DFT results

At the GAM level, LaNiO2 (P4/mmm) shows a net magnetic moment of 0.01 μB per atom.
According to DFT-LDA, CsLiTe (P-6m2) has a mean electron effective mass of 0.27 electron masses.
At the DFT-LDA level, TiCu2Al3 (Pm, no. 6) shows a theoretical band gap of 0.00 eV.
At the HISS level, Al2B2P3As (P3m1, no. 156) (+1.5% shear strain between [0001] and [11-20]) shows a theoretical smallest direct gap of 1.446 eV, an energy relative to the unstrained cell of 0.619 meV/atom and a shear stress of 0.818 GPa.